Simulation summary

We ran HSE06 ΔSCF on r2SCAN+rVV10 geometries on a C atom (in C7H9MgO3; bonded to H, O and 2 C) of the adsorbed product of the step O-Mg(EtCp)* + O3 → O-Mg(EtCpO3)* (earlier: Mg(EtCp)2 binds at O-H and loses EtCp as EtCpH) on α-cristobalite SiO2 (101) with silanol number αOH = 4.9 nm⁻² (single silanols) (surface coverage 0.61 nm⁻²) (remark: its lab check passed, but had no case like this; the product may have lower forms) and found that its C 1s core-level binding energy (CLBE, from the surface's pre-adsorption vacuum level, aligned to one measured peak) is 291.35 eV.
When a C atom (bonded to 2 H, O and C) of intact adsorbed BuOH on ZrO2(-111) (monoclinic, hydroxylated, bridging OH at 4.5 nm⁻²) (surface coverage 0.75 nm⁻²) is calculated with r2SCAN ΔSCF on r2SCAN+rVV10 geometries (remark: its lab check passed, but had no case like this; a bond of the surface opens), the C 1s core-level binding energy (CLBE, from the surface's pre-adsorption vacuum level, aligned to one measured peak) is 291.11 eV.
We ran PBEsol ΔSCF on r2SCAN+rVV10 geometries on a C atom (bonded to 3 H and Al; C-Al 1.95 Å) of intact adsorbed AlMe3 on HfO2(001) (monoclinic, clean surface) (surface coverage 0.95 nm⁻²) (remark: its lab check passed, but had no case like this; the surface is metastable, as it has a lower form; at best metastable, as a reacted form is lower) and found that its C 1s core-level binding energy (CLBE, from the surface's pre-adsorption vacuum level, aligned to one measured peak) is 288.53 eV.